Simulation summary

When neutral V_Pt in Sc3Ru2Pt [P-3m1, #164] (36-atom host supercell) is calculated with HSE06, the density of states within about 0.4 eV of the Fermi level is 0.396 states/eV per atom. When YAgSe2 [P-421m, #113] is calculated with MACE-MPA-0 (machine-learned potential), the volume is 25.0 Å³/atom. When CaMnGe2O7 [C2] is calculated with PBEsol, the largest spin moment on one atom is 2.483 μB. When a neutral In-on-V antisite in VNi5In [P4/mmm] (28-atom cell) is calculated with HISS, the density of states within about 0.4 eV of the Fermi level is 0.217 states/eV per atom.